Simulation summary

At the r2SCAN level, orthorhombic B4NbV (No. 71) (non-spin-polarized) shows a mass density of 6.04 g cm⁻³, a cohesive energy of 6.71 eV/atom and a DOS(E_F) of 0.416 per eV per atom.